Computed values

According to SevenNet-0 (machine-learned potential), HfMoS2Te2 [P3m1] (remark: doubtful: it includes the strain energy of another functional's geometry) has an enthalpy of formation of -0.82 eV per atom.
At the SCAN level, orthorhombic Ni3Sn2In [Cmcm, #63] (remark: doubtful: it includes the strain energy of another functional's geometry) shows an enthalpy of formation of -0.19 eV per atom.
According to r2SCAN, In6PAs5 [C222] (remark: doubtful: the gap is so narrow that the bands may be inverted) has an electron band mass of 0.02 m₀.
At the LDA level, tetragonal Ba2In5Al3 [P-4m2, #115] (under 1 GPa pressure) (remark: doubtful) shows a density of states within about 0.2 eV of the Fermi energy of 0.285 states/eV per atom.
At the PBEsol level, orthorhombic Cu2ZnGeS4 [Ama2, #40] (cell parameters taken from Cu2ZnSnS4) shows a density of states within about 0.4 eV of the Fermi energy of 0.352 states/eV per atom.
At the PET-MAD-S 1.6 (machine-learned potential) level, orthorhombic In3BAs2Sb2 [Pmm2, #25] shows a Debye temperature ΘD from the average sound velocity of 231.7 K.
At the PBEsol level, rhombohedral AgPt7 [R-3m, #166] (under 7.5 GPa pressure) shows a cell volume per atom of 14.8 A^3/atom.
According to PET-OMAD-S (machine-learned potential), trigonal Cu2Si3 [P-3m1, #164] has an enthalpy of formation of 0.16 eV per atom.
According to TM, hexagonal Ti3Cu2In3 [P-62m, #189] has a total magnetic moment per atom of 0.09 μB/atom.
At the AM05 level, V4TaC5 [I4/m] (remark: doubtful: it includes the strain energy of another functional's geometry) shows an enthalpy of formation of -0.48 eV per atom.
According to PBEsol, TiMo5Ir2 [P-4m2] (+1.5% uniaxial strain along [100]) has a cell volume per atom of 15.2 A^3/atom.
According to PBEsol, tetragonal Ti3VNi4 [P4/mmm, #123] has a cell volume per atom of 12.7 A^3/atom.
According to r2SCAN, Sc3VRu4 [R-3m] (+1.5% biaxial strain in the (0001) plane, other dimensions held) has a computed band gap Eg of 0.00 eV.
According to PBEsol, tetragonal SrNiRuGe2 [I-4m2, #119] has a cell volume per atom of 18.0 A^3/atom.
According to mBEEF, trigonal Ta4MoSi3C8 [P3m1, #156] has an enthalpy of formation of 0.12 eV per atom.
According to rVV10, triclinic C22H12N2O2S [P-1, #2] (remark: without LO-TO splitting) has a highest phonon wavenumber at q = 0 (without LO–TO splitting) of 3179 cm^-1.
At the HSEsol+SOC level, monoclinic NbMo4PtAl2 [Pm, #6] shows a cell volume per atom of 15.1 A^3/atom.
At the PET-MAD-S 1.6 (machine-learned potential) level, In3B3N4P2 [P3m1] (remark: doubtful: it includes the strain energy of another functional's geometry) shows an enthalpy of formation of 0.08 eV per atom.
According to MACE-MPA-0 (machine-learned potential), tetragonal TiAuZn2 [P4/mmm, #123] has an enthalpy of formation of -0.23 eV per atom.
According to PBEsol+DMFT, monoclinic CoCu5 [P2/m, #10] has a highest long-lived on-site d-electron moment in the paramagnetic (PM) phase of 0.975 μB, a maximum equal-time d-shell moment of 1.603 μB and a quasiparticle mass renormalisation of 2.400.
According to HSE06, trigonal Al5InP2As4 [P3m1, #156] (under uniaxial strain of -1% in the [1-100] direction) has an average lateral strain of 0.240 %.
At the rVV10 level, triclinic C8H24Cl2AgN4O8 [P-1, #2] shows an enthalpy of formation of -0.19 eV per atom.
According to HISS, tetragonal La4Al2O [I4/mmm, #139] (under +3.6% shear between [110] and [001]) has a density of states within about 0.2 eV of the Fermi energy of 0.469 states/eV per atom, an energy relative to the unstrained structure of 2.386 meV/atom and a shearing stress (τ) of 0.701 GPa.
According to r2SCAN, CaRuCoO6 [P-31m] (remark: doubtful: it includes the strain energy of another functional's geometry) has an enthalpy of formation of -1.51 eV per atom.